DFT results

| crystal | case | method | remark | result |
|---|---|---|---|---|
| methylated a-SiO2 slab modeling SiOCH, bearing 2.8 Si-CH3 groups and 1.4 OH groups per nm² | reaction O-H* + Ge2H6 → O-GeH2(GeH3)* + H2, 1.45 nm² of surface per supercell | r2SCAN+rVV10 | not checked against measurements; one patch of a glass that a learned potential made; the slab may have a lower form | reaction energy with the products still adsorbed, referenced to the separated reactants -0.43 eV; ΔE, separated reactants → separated products -0.38 eV; desorption energy of the gaseous by-product 0.05 eV |
| breakdown of CHCHC already adsorbed on molybdenum (110) into CHC* and CH* | - | RPBE//rev-vdW-DF2 | not checked against measurements | Δ_rE for separately adsorbed species -0.94 eV |